Within rev-vdW-DF2, a single Bi adatom on θ-TaN(0001) where NH fills every position of the next N (remark: it has partly or wholly broken a bond of the surface; an idealized termination) is found to have a distance to the nearest H atom (at its lowest site) of 1.85 Å, a height above the clean surface's outermost atom (at its lowest site) of 1.09 Å, a Bader charge (at its lowest site) of 0.68 e and a magnitude of its Hirshfeld spin moment (at its lowest site) of 0.23 μB.
a single Na adatom on Ge(100)-(2×1), with one H on each dimer atom was studied in r2SCAN+rVV10 (remark: it lies within the top layers, so is no ordinary adatom; may depend on the cell and k-mesh), where its distance to the nearest H atom (at its lowest site) equals 2.56 Å, its height above the clean surface's outermost atom (at its lowest site) equals -1.20 Å, its Bader charge (at its lowest site) equals 0.87 e and its magnitude of its Hirshfeld spin moment (at its lowest site) equals 0.00 μB.